## bare TiN(100) slab, tricarbonyl(trimethylenemethane)ruthenium adsorbed on a full inhibitor layer of trimethoxy(phenyl)silane (bound by SiPh(OMe)3 → SiC8H11O2* + CH3O*; 1.1 per nm²), less one molecule per cell,, 1.78 nm² supercell
optB88-vdW//r2SCAN+rVV10 results
remark: not checked against measurements; its electronic state is in doubt
molecular adsorption energy (negative if bound): -1.02 eV

## α-cristobalite SiO₂(101) surface with a single-silanol density of 4.9 nm⁻², reaction O-H* + Hf(MeCp)2Me(OMe) → O-Hf(MeCp)2Me* + MeOH (Hf(MeCp)2Me(OMe) = methoxo(methyl)bis(methylcyclopentadienyl)hafnium), 1.63 nm² supercell
r2SCAN+rVV10 results
Bader charge of the reacting H atom at the transition state: 0.65 e
Bader charge of the reacting Hf atom at the transition state: 2.27 e

## amorphous HfO₂ with 6.7 OH per 100 Å² of surface, reaction O-H* + Mo(NtBu)2(NMe2)2 → O-Mo(NtBu)2(NMe2)* + HNMe2 (Mo(NtBu)2(NMe2)2 = bis(tert-butylimido)bis(dimethylamido)molybdenum), 2.39 nm² supercell, gas pressure 10 Pa
transition-state theory on ωB97M-V//r2SCAN+rVV10 results
remark: r2SCAN+rVV10 missed its lab check on sticking probabilities; one patch of a glass that a learned potential made
log10 of the net rate per site in s⁻¹, ignoring competing reactions (150 °C): 4.2
log10 of the net rate per site in s⁻¹, ignoring competing reactions (250 °C): 4.1
log10 of the net rate per site in s⁻¹, ignoring competing reactions (350 °C): 4.1
log10 of the net rate per site in s⁻¹, ignoring competing reactions (450 °C): 3.6

## clean W(110), reaction HfI4 → HfI3* + I* at a full inhibitor layer of butanethiol (bound by BuSH → C4H9S* + ½ H2; 6.1 per nm²), less one molecule per cell,, 1.48 nm² supercell
r2SCAN+rVV10 results
remark: the inhibitors move aside, over an unknown barrier; the reference layer relaxed to a lower form
reacting Hf-I distance at the transition state: 3.91 Å
reacting Hf-W distance at the transition state: 2.78 Å
reacting I-W distance at the transition state: 2.73 Å

## wurtzite-structure (B4) CoO(0001) with 5.7 bridging OH per nm², standing in for the native oxide of cobalt, reaction O-H* + SiMe2(NMe2)2 → O-SiMe2(NMe2)* + HNMe2 (SiMe2(NMe2)2 = bis(dimethylamino)dimethylsilane), 1.40 nm² supercell, gas pressure 10 Pa
transition-state theory on rev-vdW-DF2//r2SCAN+rVV10 results
remark: this method missed its lab check on sticking probabilities; a lower path may exist; includes a rearrangement of the surface; this method nearly closes the oxide's gap; with estimated vibrations
Arrhenius activation energy of the reaction from the adsorbed state (250 °C): 0.78 eV
log10 of the rate constant of the reaction from the adsorbed state in s⁻¹ (250 °C): 7.4

## clean Cu(111), reaction Ru(EtCp)(dmpd) → C14H19Ru* + H* (by C-H scission; Ru(EtCp)(dmpd) = (2,4-dimethylpentadienyl)(ethylcyclopentadienyl)ruthenium) at a full inhibitor layer of 3-hexyne (bound by hexyne → C6H9* + ½ H2; 2.7 per nm²), less one molecule per cell,, 1.48 nm² supercell
optB88-vdW//r2SCAN+rVV10 results
remark: not checked against measurements; an unconfirmed saddle; the inhibitors move aside, over an unknown barrier
transition-state energy (relative to the separated reactants): 0.72 eV
activation barrier (from the adsorbed state): 1.83 eV
shift of the transition-state energy by the inhibitor (inhibited less uninhibited surface, each at its best site): 0.53 eV

## bare Ru(0001), methoxo(methyl)bis(methylcyclopentadienyl)hafnium adsorbed, 1.01 nm² cell
transition-state theory on rev-vdW-DF2//r2SCAN+rVV10 results
remark: this method missed its lab check on desorption; crowded by its periodic images; the adsorbed molecule has a nearly broken bond
Arrhenius activation energy of molecular desorption (250 °C): 1.93 eV
log10 of the rate constant of molecular desorption in s⁻¹ (150 °C): -1.5
log10 of the rate constant of molecular desorption in s⁻¹ (250 °C): 2.9
log10 of the rate constant of molecular desorption in s⁻¹ (350 °C): 5.9
log10 of the rate constant of molecular desorption in s⁻¹ (450 °C): 8.0

## clean Pt(111), reaction Ru(EtCp)(dmpd) → Ru(EtCp)* + dmpd* (Ru(EtCp)(dmpd) = (2,4-dimethylpentadienyl)(ethylcyclopentadienyl)ruthenium), 1.07 nm² supercell
rev-vdW-DF2//r2SCAN+rVV10 results
remark: r2SCAN+rVV10 missed its lab check on barriers; a higher saddle may lie on the way; crowded by its periodic images; its electronic state is in doubt; the saddle may be that of another motion
transition-state energy (relative to the separated reactants): -1.22 eV

## (2×1) oxygen-covered Mo(110) surface (½ ML in threefold sites), reaction C4H9S* → C4H8 + S* + H* at a full inhibitor layer of butanethiol (bound by BuSH → C4H9S* + ½ H2; 5.0 per nm²), 1.82 nm² supercell
transition-state theory on r2SCAN+rVV10 results
remark: this method missed its lab check on layers' densities and losses; with estimated vibrations
Arrhenius activation energy of the forward reaction (250 °C): 1.37 eV
log10 of the prefactor of the forward reaction in s⁻¹ (250 °C): 13.1
log10 of the rate constant of the forward reaction in s⁻¹ (250 °C): -0.1
log10 of the reverse rate constant in s⁻¹ (250 °C): 2.3
Arrhenius activation energy of desorption of the gaseous product (250 °C): 0.71 eV
log10 of the prefactor of desorption of the gaseous product in s⁻¹ (250 °C): 17.6

## β-Si3N4(0001) with 6.0 OH and 6.0 NH per nm², carrying the product of O-H* + Mo(PhEt)2 → O-Mo(PhEt)(PhEt·H)*, reaction Mo(PhEt)(PhEt·H)* + H2 → MoH(PhEt)(PhEt·H)* + H* (with that H on an atom that held the fragment), 1.50 nm² supercell, gas pressure 10 Pa
transition-state theory on ωB97M-V//r2SCAN+rVV10 results
remark: not checked against measurements; a lower path may exist; the reference surface relaxed to a lower form; the slab has a lower form; the surface rearranged as it relaxed
Arrhenius activation energy of the reaction from the adsorbed state (250 °C): 1.07 eV
log10 of the rate constant of the reaction from the adsorbed state in s⁻¹ (250 °C): 0.5
log10 of the forward rate per site in s⁻¹, ignoring the reverse reaction (250 °C): -7.1